Task: estimate the DFT-LDA result for a two-dimensional crystal of HfZrSeS₃O₂ (biaxial strain ε∥ = -2%).
Answer: hole mass (harmonic mean over directions) 0.299 m_e, energy relative to the unstrained cell 7.922 meV/atom and mean in-plane stress, positive in tension -2.983 N/m

Q: What does PBE+D3(BJ) give for LiPNF (R3m) (on the lattice of LiAsNF)?
A: The hole mass (harmonic mean over directions) is 1.378 m_e.

Task: estimate the r2SCAN meta-GGA result for BaPbHfZrO₆ (Pmmm, orthorhombic) (+1% uniaxial deformation along [010]) (remark: doubtful).
Answer: hole mass (harmonic mean over directions) 1.689 m_e

Q: What does mBJ give for YAgSe2 (P212121)?
A: The hole mass (harmonic mean over directions) is 0.632 m_e.

Q: What does DFT (PBEsol) give for TaN (tantalum nitride) (I4₁md, tetragonal) (biaxial ε∥ = +2%, (001) plane)?
A: The hole mass (harmonic mean over directions) is 0.185 m_e, the energy relative to the unstrained cell is 21.87 meV/atom and the mean in-plane stress, positive in tension is 15.95 GPa.

Task: estimate the DFT (PBEsol) result for ordered Mg₀.₂₅Cd₀.₇₅S₀.₅Se₀.₅ (P3m1, trigonal).
Answer: hole mass (harmonic mean over directions) 0.342 m_e, shear modulus (Hill average) 15.77 GPa, Young's modulus (Hill average) 43.22 GPa, elastic constant C11 78.13 GPa and elastic constant C12 47.47 GPa

Q: What does LAK give for ordered In₀.₄Al₀.₆As (R3m, rhombohedral)?
A: The hole mass (harmonic mean over directions) is 0.240 m_e.

Q: What does DFT (PBE) give for AgCuS (Pnma) (+1.5% uniaxial strain along [010])?
A: The hole mass (harmonic mean over directions) is 0.686 m_e, the energy relative to the unstrained cell is 1.055 meV/atom and the uniaxial stress, positive in tension is 1.300 GPa.

Q: What does DFT (PBEsol) give for ordered Sc₀.₆In₀.₂Al₀.₂N (R3m, rhombohedral) (biaxial ε∥ = +2%, (0001) plane)?
A: The hole mass (harmonic mean over directions) is 0.596 m_e, the energy relative to the unstrained cell is 12.51 meV/atom and the mean in-plane stress, positive in tension is 9.118 GPa.

Q: What does DFT-LDA give for PbO (lead(II) oxide) (Pmn2₁, orthorhombic)?
A: The hole mass (harmonic mean over directions) is 2.169 m_e.

Task: estimate the DFT (PBE) result for Sn3GeO8 (P2) (+1% uniaxial strain along [010]) (remark: doubtful).
Answer: hole mass (harmonic mean over directions) 0.770 m_e

Task: estimate the r2SCAN meta-GGA result for In₄YSc₃N₈ (P3m1, trigonal) ((11-20) plane strained biaxially by -3%, remaining dimensions unchanged).
Answer: hole mass (harmonic mean over directions) 1.157 m_e, energy relative to the unstrained cell 26.60 meV/atom and mean in-plane stress, positive in tension -9.311 GPa